Simulation summary

At the transition-state theory on optB88-vdW//r2SCAN+rVV10 level, the reaction O-H* + MoF6 → O-MoF5* + HF on O-covered TiN(111) (1 ML O in the sites the next N layer would occupy), 1/3 of the O carrying H (0.93 nm² cell, gas at 10 Pa) (remark: r2SCAN+rVV10 missed its lab check on sticking probabilities) shows a decadic logarithm of the reverse reaction rate constant, k in s⁻¹, at 250 °C of 9.2 and a log10 γ (γ = reaction probability per collision) at 250 °C of 0.0. According to transition-state theory on optB88-vdW//r2SCAN+rVV10, the reaction HfCp2Me2 → Hf(C5H5)2Me* + Me* (HfCp2Me2 = bis(cyclopentadienyl)dimethylhafnium) at a full inhibitor layer of ethanol (bound by EtOH → C2H5O* + ½ H2; 6.7 per nm²), less one molecule per cell, on bare W(110) (1.48 nm² cell, gas at 10 Pa) (remark: not checked against measurements; a product has no bond to the surface, and might desorb; an unconfirmed saddle; the reference layer relaxed to a lower form; with estimated vibrations) has a decadic logarithm of the reverse reaction rate constant, k in s⁻¹, at 250 °C of 2.3.